Computed values

Crystal, System, Functional, Remark, Result
*NH3 + *F → *NH2 + *HF on the mixed Al/Rh-terminated RhAl(110) surface, -, harmonic transition-state theory on RPBE//rev-vdW-DF2, -, "log10 of the backward rate constant in s⁻¹ (300 °C, per site at unit coverages) 9.3"
an isolated pair of neutral Ne and Re atoms, "lowest electronic state found, relative to the separate atoms", scalar-relativistic MP2, not checked against measurements, interaction energy (0.25 Å apart) 7167.8 eV; interaction energy (0.3 Å apart) 4593.7 eV; interaction energy (0.6 Å apart) 594.1 eV; interaction energy (0.7 Å apart) 335.2 eV; interaction energy (0.8 Å apart) 199.2 eV
interstitial Si inside the layer in free-standing monolayer 2H-WS2, -, rev-vdW-DF2, -, most stable charge with Fermi level in mid gap 0.00 e
model 4 of the polar SiO2/4H-SiC interfaces, C atom (bonded to 3 Si at 1.76 to 1.77 Å; 3.2 Å from the defect's centre; 1.5 Å into the 4H-SiC from the interface at the Si face (0001) of 4H-SiC) at a regular C-C bond with added H (charge -1; 0.5 Å into the 4H-SiC from the interface at the Si face (0001) of 4H-SiC) in a stack, r²SCAN ΔSCF on HSE06 geometries, "atoms' shifts narrowly missed their lab check; one small model of the interface; the named bond stays whole, and another breaks", core-level C 1s binding-energy shift (relative to the mean line inside the 4H-SiC without the defect) -2.49 eV